Within HSE06-D3(BJ)//r2SCAN+rVV10, the etch step (*Ge)(*GeH)(*Si)SiH + HF(g) → (*Ge)(*Si)SiHF + *GeH2 (HF breaking the Si-Ge dimer bond) on Si0.5Ge0.5(100)-(2×1), with one H on each dimer atom (at a site where one Si atom starts bonded to H at 1.49, Si at 2.36, Ge at 2.40, Ge at 2.45 Å, 1.22 nm² cell) (remark: not checked against measurements; one random arrangement of the alloy) is found to have a ΔE_ads before reaction (negative if bound) of -0.19 eV and an energy of the product relative to the separated reactants of -1.03 eV.